Calculated properties

Sr8In2Sn intermetallic (space group C2/m, no. 12)
functional: r2SCAN meta-GGA
m(In): -0.05 μ_B
m(Sn): -0.09 μ_B

CrV(PO4)2F2 (space group P-1, no. 2)
functional: r2SCAN+U
m(Cr): 2.40 μ_B
m(V): 0.07 μ_B

Rb3RuF6 (space group P-1)
functional: r2SCAN meta-GGA
m(Ru): 0.64 μ_B

TiNi8 intermetallic (space group I4/mmm, no. 139)
functional: r2SCAN meta-GGA
m(Ti): -0.24 μ_B